Computed values

Compound	Space group	System	Theory	Result
BiBrCuMg	P4/mmm	-	PBE	N(E) within ~0.2 eV of E_F 0.559 states/eV per atom; mean Fermi velocity ⟨v_F⟩ 4.758 10⁵ m/s
HPZn2	P-6m2	-	PBEsol	N(E) within ~0.2 eV of E_F 0.077 states/eV per atom
CSiTi2	Pmmn	at 12 GPa	PBEsol	N(E) within ~0.2 eV of E_F 0.360 states/eV per atom
Ge5Sn	Imm2	+1.6% biaxial strain in the (100) plane	rev-vdW-DF2	N(E) within ~0.2 eV of E_F 0.072 states/eV per atom; E_strain 4.616 meV/atom; half-trace of the in-plane stress tensor (compression negative) 1.738 GPa